Simulation summary

- trigonal Se7 Te1 V1 W3 [P3m1]: rVV10 volume 21.9 Å³/atom
- KMgCuSe2 [P2/c], at 4 GPa: HSE06 calculated minimum direct band gap 2.990 eV
- orthorhombic As2 Ga3 P1 [Pmm2]: r2SCAN (remark: without LO-TO splitting) highest-frequency Γ mode without LO–TO splitting 366 cm^-1
- tetragonal intermetallic Ti₄MoCo₃ [P4/mmm]: EAM (force field) G_H 47.60 GPa, Young's modulus E in the Hill approximation 127.9 GPa, C11 162.6 GPa, C12 122.0 GPa, C13 123.4 GPa, C33 157.9 GPa
- trigonal C1 N4 Nb4 Ti1 [P3m1]: PBEsol resistivity ρ at 300 K 32.9 uOhm cm
- Na2CdSnTe4 [I-4]: r²SCAN+D3(BJ)-ATM (remark: doubtful: it includes the strain energy of another functional's geometry) enthalpy of formation -0.63 eV/atom
- cubic intermetallic MgTiIrAl [F-43m]: HSE06 calculated energy band gap 1.65 eV
- cubic intermetallic CrCo₂Zn [Fm-3m]: TM enthalpy of formation 0.07 eV/atom
- tetragonal copper zinc silicon selenide [I-42m]: SevenNet-0 (machine-learned potential) volume 21.8 Å³/atom
- VCo2Zn [P4/mmm], +4.5% shear strain between [110] and [001]: PET-OMat-S (machine-learned potential) lowest zone-center optical phonon frequency (negative if imaginary) 168.9 cm^-1
- tetragonal intermetallic Fe₂Co [I4/mmm], at a pressure of 16 GPa: MACE-MPA-0 (machine-learned potential) (remark: without LO-TO splitting) highest-frequency Γ mode without LO–TO splitting 288 cm^-1
- Mg3SOSe [Cc]: LDA (remark: doubtful: it includes the strain energy of another functional's geometry) formation energy referenced to the Cc phases of Mg₃S₂Se and Mg₃O₂Se 43.18 meV atom⁻¹
- cubic perovskite BaNbO₃: LDA (remark: without LO-TO splitting) highest-frequency Γ mode without LO–TO splitting 567 cm^-1
- rhombohedral lead magnesium tin telluride (Pb₃MgSnTe₅) [R3m]: PBEsol lowest zone-center optical phonon frequency (negative if imaginary) 33.50 cm^-1
- V2Pt3Zn [P4/mmm]: HSE06 calculated energy band gap 0.00 eV
- monoclinic As3 Bi1 Cd2 Si2 [C2]: HSE06 calculated energy band gap 0.63 eV